Simulation summary

With r²SCAN, we obtain for oxygen vacancy in amorphous mixed In–Nb oxide, metal ratio In:Nb = 5:1 (mean over sites) (remark: a learned potential made the glass; not checked against measurements; the RPA puts such levels lower in energy; single trapped electrons weren't searched, and may be lower in hybrids; some of its traps are shallow in r2SCAN, and may ionise in a larger cell; at some sites another trap is over 1 eV lower) a (0/+2) CTL below the CBM of -0.44 eV and an energy of the conduction band minimum relative to the (+2/0) transition level, after any downhill hop at each charge of -0.47 eV.
Calculations on the aqueous half-reaction [Ce(NO3)(H2O)8]³⁺ + e⁻ ⇌ [Ce(NO3)(H2O)7]²⁺ + H2O (ligand, in any protonation state: nitrate) with r²SCAN-D4/SMD//B3LYP-D4 with no outer waters and a literature proton hydration energy (remark: the same calculation in ωB97M-V/SMD missed its lab check; the method's mean absolute error on like measurements is 0.26 V; Ce's f orbital was held fixed, which can move it by several kJ/mol) yield a standard half-cell reduction potential versus SHE of 1.77 V.
Calculations on a Zn atom (bonded to 4 O at 1.96 to 2.09 Å) in In-Zn-O in the amorphous phase (In:Zn at. ratio 1:3) (defect-free, quenched sample 5) with HSE06 on r²SCAN geometries (remark: such values missed their lab check; a learned potential made the glass) yield a zinc-67 quadrupolar coupling C_Q of 18.9 MHz.
With HSE, we obtain for B on C's site next to S on C's site in 4H-SiC in P63mc (4H polytype, charge 0, spin 1/2, on the hexagonal site of C and the quasi-cubic site of C, about C1 symmetry, nucleus: Si with 4 C at 1.88 to 1.89 Å, 2.72 Å from the atom with the most spin) (remark: probably depends on the cell's size; rough, as it's sensitive to the k-mesh; the isotropic part lacks core polarization) a smallest-magnitude principal value of the ²⁹Si hyperfine tensor of -29.2 MHz, a ²⁹Si principal hyperfine coupling constant (intermediate in magnitude) of -29.4 MHz and a largest-magnitude principal component of A(²⁹Si) of -34.6 MHz.
With rev-vdW-DF2, we obtain for the reaction Ir(EtCp)(cod)* + H* → Ir(cod)* + EtCpH* on Ir(211) (EtCpH: 1-ethylcyclopentadiene, cod: 1,5-cyclooctadiene) (remark: the saddle is only one stage's, and another may be higher; the barrier may be far too high, as the path may not begin at the reactant's lowest pose; DFT didn't follow the whole path) a stretched Ir-C bond length in the TS geometry (bond breaking) of 2.15 Å, a forming C-H bond distance at the TS of 1.46 Å, a TS imaginary mode frequency with a frozen slab (absolute value) of 836 cm-1, a Q_ads^TS (Bader, net) of -0.10 e and a ZPE difference between transition state and initial state of -0.04 eV.
With r²SCAN on r²SCAN+rVV10 geometries, we obtain for a surface O atom (bonded to Hf, and to N of the adsorbate; 0.4 Å above the adsorbate-free surface's top heavy atom; one of 2 alike) beside reacted NF3 (split into N (on O) and 3 × F (on Hf)) on bare m-HfO2(001) surface (coverage 0.95 per nm²) (remark: the surface is metastable, as it has a lower form; other products may be lower; less sure, as electrons probably drifted into a level that the hole pulls down) an atoms-in-molecules (AIM) charge on O with the core vacancy present and its charge counted of -0.47 e.
With r²SCAN-D4/SMD//B3LYP-D4, we obtain for Ge–H cleavage of GeH(GeH3)2-H by NH2O⁻ (germanium cluster model, aqueous) (3 further explicit waters, etchant at 1 mol/L, associative path) (remark: this method missed its lab check; ωB97M-V's barriers for Ge and SiGe are far above those from measured etch rates) a Gibbs free energy barrier at 25 °C (largest rise from the reactants or any preceding minimum) of 108.0 kJ mol⁻¹ and a lg(k/s⁻¹) per bond from Eyring theory at 25 °C and c(etchant) = 1 mol/L of -6.1.
With PBEsol ΔSCF on r²SCAN+rVV10 geometries, we obtain for an N atom (bonded to 2 C and Zr, and to Mo of the surface; one of 3 alike) of intact adsorbed Zr(NEtMe)4 on clean Mo(110) (coverage 0.65 per nm²) (remark: its lab check passed, but had no case like this) a binding energy of the N 1s photoemission line (zero at the Fermi level, calibrated using one measured line) of 398.71 eV.
Calculations on Al-site As in 2H-AlN (charge +1, spin 1/2, about Cs symmetry, nucleus: Al with 4 N at 1.88 to 1.90 Å, 8.01 Å from the atom with the most spin, mean of 2 alike) with DD-PBE0 on HSE06 geometries (remark: this charge is never the stable one; rough, as it's sensitive to the k-mesh; the isotropic part lacks core polarization) yield an isotropic ²⁷Al HFCC of 5.83 MHz and a b(²⁷Al) = (A_∥ − A_iso)/2 of 0.28 MHz.
Calculations on Zn-site vanadium in zinc-blende ZnS in F-43m (in its lowest form at each charge) with HSE (remark: not checked against measurements) yield a formation enthalpy change ΔH_f of the defect (q = +1, E_F = E_VBM) at -1.5% hydrostatic volumetric strain of 36 meV, a formation enthalpy change ΔH_f of the defect (q = +1, E_F = E_VBM) at +1.5% hydrostatic volumetric strain of -36 meV, a formation energy relative to the unstrained crystal at -2% biaxial strain in the (001) plane, most stable orientation, defect charge +1, Fermi energy at the valence band edge of 93 meV, a formation energy relative to the unstrained crystal at +2% biaxial strain in the (001) plane, most stable orientation, defect charge +1, Fermi energy at the valence band edge of 53 meV, a strain-induced shift in formation energy for the lowest-energy defect orientation, uniaxial stress along [110], -1% strain, q = +1, E_F = E_VBM of 51 meV and a strain-induced shift in formation energy for the lowest-energy defect orientation, uniaxial stress along [110], +1% strain, q = +1, E_F = E_VBM of 15 meV.
Calculations on gaseous ZrH4 (name: zirconium tetrahydride) with ωB97M-V//ωB97X-D3(BJ) yield an EA_adiab of 0.99 eV.
Calculations on (CH3)2NNH2* dissociation into N(CH3)2* and NH2* on Rh(111) with 3.0 preadsorbed CH2CHCH2 per nm² (1.01 nm² cell) with rev-vdW-DF2 yield a breaking N–N bond length in the transition state of 2.44 Å, a TS imaginary mode frequency with a frozen slab (absolute value) of 114 cm-1, a Q_ads^TS (Bader, net) of -0.36 e and a ZPE difference between transition state and initial state of -0.16 eV.